* gas-phase silyl group transfer between Hf(CH3O)4 and SiH4 producing Hf(CH3O)3(SiH3) and CH3OH: ωB97X-D3(BJ) activation entropy at 298 K and 1 bar (from separated reactants, singlet path) -122.8 J/(mol K), zero-point contribution to the activation enthalpy (from separated reactants, singlet path) -0.1 kJ/mol
* HfO2 (polar orthorhombic Pca2₁) doped with Sr on 3.12% of the cation sublattice and charge-balanced by vacancies on 1.56% of O sites, (001) film with εxx = εyy = 0% in the film plane, one quasirandom Hf31SrO63 supercell, monodomain, index 1 for the long axis, index 3 for the polarization direction relative to fluorite: DFT (PBEsol) (remark: not checked against measurements) elastic constant C44 87 GPa, elastic constant C55 84 GPa, elastic constant C66 120 GPa
* baddeleyite-type HfO2, N interstitial defect complexed with a H interstitial defect, net spin moment: 1 μB for charge +3, 0 μB for charge +2, metastable defect configuration for charge +2: r2SCAN meta-GGA (remark: the pair isn't bound at some charges; such values missed their lab check) effective phonon energy (charge +3, along the +3/+2 configuration coordinate) 29 meV, relaxation energy (charge +2, from the geometry of charge +3) 1.97 eV, Huang Rhys factor (charge +2, from the geometry of charge +3) 40, effective phonon energy (charge +2, along the +3/+2 configuration coordinate) 46 meV, emission width at 0 K (electron capture at charge +3) 0.50 eV
* thermal ALD of RuSi on Ru/Si-terminated CsCl-type RuSi(110) from Ru(chd)(CO)3, then SiH2Cl2, doses: 10 Pa for 2 s then 100 Pa for 10 s, with 5 s purges, chd: 1,3-cyclohexadiene: a mean-field microkinetic model on rev-vdW-DF2 (worse than guessing on published processes) (remark: this model missed its lab check; growth from the precursor alone may be false; the model has no sink for the precursor's carbon, so any that stays limits growth; some by-products' volatility is assumed; no growth of RuSi, with solid SiC favoured; that may be false, as this functional puts deposition too far uphill) net Ru growth per cycle (100 °C) 0.00 atoms/nm², net Si growth per cycle (100 °C) 0.00 atoms/nm², net Ru growth per cycle (200 °C) 0.00 atoms/nm², net Si growth per cycle (200 °C) 0.00 atoms/nm², net Ru growth per cycle (300 °C) 0.00 atoms/nm², net Si growth per cycle (300 °C) 0.00 atoms/nm²
* TiAl (P4/mmm), N migration by the interstitial mechanism, in the fastest direction, within the (001) plane, under 1 bar each of NH3 and H2, as if the solution stayed dilute and no compound formed: r²SCAN+rVV10 + harmonic transition-state theory on rescaled r²SCAN geometries and vibrations (remark: not checked against measurements; run without spin, though r2SCAN would give the crystal moments; reaching this path from the most stable site may cost more; beyond the dilute limit, so only a formal value) log10 of the permeability in atoms/(m s) (100 °C) 17.8, log10 of the permeability in atoms/(m s) (400 °C) 20.4, log10 of the permeability in atoms/(m s) (800 °C) 21.8
* a-Si3N4 surface bearing 4.3 NH2 groups and 4.3 NH groups per nm², reaction [C5HF6O2]* + Ru(EtCp)2 → EtCp* + [C5HF6O2]Ru(EtCp) (Ru(EtCp)2 = bis(ethylcyclopentadienyl)ruthenium) at a full inhibitor layer of hexafluoroacetylacetone (enol) (bound by Hhfac + NH2* → C5HO2F6* + NH3; 1.7 per nm²), less one molecule per cell,, 1.16 nm² surface unit cell: rev-vdW-DF2//r²SCAN+rVV10 (remark: not checked against measurements; from a constrained structure, not a true saddle; its edge-sharing tetrahedra may be unusually reactive; one patch of a glass that a learned potential made; the slab has a lower form) transition-state energy (relative to the separated reactants) 4.57 eV, activation barrier (from the adsorbed state) 5.65 eV
* OH/H-terminated AlN(10-10) (one OH on each top-layer Al, one H on each top-layer N), surface O atom (bonded to Al, and to Mo of the adsorbate; level with the adsorbate-free surface's top heavy atom) beside the adsorbed product of the step O-H* + MoO2Cl2 → O-MoO2Cl* + HCl, adsorbed at an areal density of 1.08/nm²: r²SCAN on r²SCAN+rVV10 geometries (remark: the surface is metastable, as it has a lower form; the product may have lower forms) Bader charge of O (ground state) -1.30 e, Bader charge of O (with the core hole, counting its charge) -0.79 e
* a-SiO2 (4.1 OH/nm²), reaction O-H* + MoCl5 → O-MoCl4* + HCl at a full inhibitor layer of trimethoxy(phenyl)silane (bound by SiPh(OMe)3 + H* → SiC8H11O2* + CH4O; 2.1 per nm²), 1.45 nm² surface unit cell: rev-vdW-DF2//r²SCAN+rVV10 (remark: not checked against measurements; one patch of a glass that a learned potential made; the slab has a lower form) reaction energy (from the separated reactants to the separated products) 0.53 eV
* the gas-phase dissociative ionization e⁻ + CoCl2(PH3) → CoCl2⁺ + PH3 + 2 e⁻: B2GP-PLYP-D3(BJ)//ωB97X-D3(BJ) (remark: not checked against measurements) thermochemical threshold energy at 0 K 11.32 eV
* aqueous-phase attack of the H2F3⁻ ion that cleaves the Si–N bond of Si(OH)3-NHSiH3 (a cluster representing silicon nitride), 3 additional explicit H₂O, etchant at 1 mol L⁻¹, associative reaction path: ωB97M-V/SMD//B3LYP-D4 (remark: this method missed its lab check; ωB97M-V's Si-N barriers are far below those from measured etch rates) Gibbs energy barrier at 25 °C (largest rise from the reactants or any minimum reached first) 50.9 kJ/mol, log10 of the Eyring rate per bond in s⁻¹ (25 °C, 1 mol/L of etchant) 3.9, log10 of the second-order Eyring rate constant per bond in L mol⁻¹ s⁻¹ (25 °C, dilute limit) 3.9
* W (Im-3m, No. 229), self-supporting film (orientation (110), thickness 0.67 nm), slab of 3 atomic layers, ordered N adlayer (7 atoms/nm²) on the top surface: r2SCAN meta-GGA height of N above the film's highest atom 1.06 Å, shortest distance from adsorbed N to W 2.01 Å
* a rearranged form of bare β-Ga2O3(010), after adsorbing 15.3 HCl per nm², 1.37 nm² cell: r²SCAN+rVV10 (remark: a rebuilt layer, which a real surface needn't reach) mean Bader charge (added Cl bonded to 1 Ga) -0.61 e, mean Cl-Ga bond length (added Cl bonded to 1 Ga) 2.189 Å